Computed values

formula; space group; system; functional; remark; result
In2CS; P3m1, no. 156; neutral S-on-In antisite defect (4-fold site), 36-atom cell; PBEsol; -; "net spin moment of the cell 0.995 μB; largest spin moment on one atom 0.114 μB"
SnPb3S4; Pm-3m; -; LDA; -; highest zone-centre vibration of the computed cell 137.6 cm⁻¹
InAl6(100) surface; C2/m, no. 12; 9.4 Å film; PBE+D2; doubtful: it includes the strain energy of another functional's geometry; surface energy 1.1 J/m2
beta-Si3N4; -; substitutional O impurity at the N site (site 2 of 2), 1 in 16; PBE; -; "lattice constant a 7.689 Å; lattice constant c 2.937 Å; mean distance from the doped site to its 3 nearest neighbours 1.825 Å; change in volume per atom 1.109 %"